Task: estimate the LDA result for the PdNi4 (100) surface (C2/m, No. 12) (film thickness 10.8 Å).
Answer: density of states within about 0.2 eV of the Fermi level 1.809 states/eV per atom, spin polarisation near the Fermi level -79.37 % and largest spin moment on one atom 0.771 μB

Task: estimate the LDA result for the BePdF6 (11-20) surface (R-3, No. 148) (film thickness 4.8 Å).
Answer: ionization potential 9.54 eV

Q: What does HSE06@PBE give for the w-BN (11-20) surface (film thickness 11.5 Å)?
A: The ionization potential is 7.58 eV.

Q: What does PBE give for MnCoP (Pnma, No. 62)?
A: The net moment is 0.97 μB per atom.
As measured, it has a saturation moment per atom of 1 μB (approximate).